First-principles data

Within r²SCAN, H_{i}⁰ in TiMoCo6 (P-6m2) (supercell size: 24 atoms) is found to have a greatest distance moved by any host atom of 0.119 Å.

V_{O}⁰ (next to 1 Si) in Mg2TiSiO6 (Cm) (supercell size: 30 atoms) was studied in PBE, where its greatest distance moved by any host atom equals 0.308 Å.

Within PBEsol, H_{i}⁰ in ordered W0.5Mo0.5Ge0.75Si1.25 (Pm) (supercell size: 24 atoms) is found to have a greatest distance moved by any host atom of 0.170 Å.

Within PBEsol, V_{O}⁰ (next to 1 P) in Li2TaPO6 (R3) (supercell size: 40 atoms) is found to have a greatest distance moved by any host atom of 0.448 Å.

Within r²SCAN, Sb_{i}⁰ in ordered In0.25Ga0.5Al0.25Sb (R3m) (supercell size: 32 atoms) is found to have a greatest distance moved by any host atom of 2.232 Å.

Within PBE, Ge_{i}⁰ in ordered Ge0.25Si0.75 (P3m1) (supercell size: 36 atoms) is found to have a greatest distance moved by any host atom of 1.408 Å.

A neutral H interstitial in HfRh3 (Pm-3m) (32-atom cell) was studied in PBE, where its greatest distance moved by any host atom equals 0.020 Å.

Within PBEsol, O_{i}⁰ in In2GeSiO7 (Cm) (supercell size: 33 atoms) is found to have a greatest distance moved by any host atom of 0.638 Å.